crystal  space group  theory  result
thorium titanium oxide ThTiO4  I41/a  r²SCAN  D_calc 7.27 g/cm^3; E_hull (compound itself excluded from the hull) 17 meV atom⁻¹; atomization energy per atom 7.41 eV/atom
Na3BaNiBi5 intermetallic  P4/nmm  r2SCAN+rVV10  magnetic moment 0.00 μB per atom
ilmenite-type zinc metagermanate  R-3  r²SCAN  elastic shear modulus 63 GPa; Young's modulus E 170 GPa
bismuth cadmium selenide Bi2CdSe4  Fd-3m  r²SCAN  ΔH_f -0.49 eV/atom
calcium tetraboride  Pnma  r²SCAN  D_calc 2.82 g/cm^3; E_hull (compound itself excluded from the hull) 79 meV atom⁻¹; atomization energy per atom 5.74 eV/atom; electronic density of states at the Fermi level N(E_F) 0.01 per eV per atom
rubidium gallium antimonide RbGaSb4  Pnma  r2SCAN+rVV10  calculated band gap 0.63 eV
Sr5BiS2F9  P4mm  r2SCAN+rVV10  magnetic moment 0.00 μB per atom
Ca2SnGeTe4  Pm  r2SCAN+rVV10  elastic shear modulus 20 GPa; Young's modulus E 50 GPa